Computed values

LiNd2OsO6 in P21/c, at 300 K by DFT (r2SCAN) => κL 3.7 W/m-K, lattice thermal conductivity κ_pure of isotopically pure material 3.7 W/m-K, phonon thermal conductivity for a grain size of 100 nm 2.6 W/m-K, thermal diffusivity of the lattice 1.4 mm²/s, volumetric heat capacity at constant volume 2.70 MJ/(m³ K), anharmonic linewidth/frequency (heat-capacity-weighted, %) 3.1
HfV2F8 in C2/m, monoclinic, for T = 300 K by r2SCAN+U => single-grain lattice thermal conductivity κl (a axis, 100 nm grain) 2.6 W/m-K, b-axis lattice thermal conductivity of a single 100 nm grain 4.5 W/m-K, intragranular κ_lat along the c axis (grain size 100 nm) 4.0 W/m-K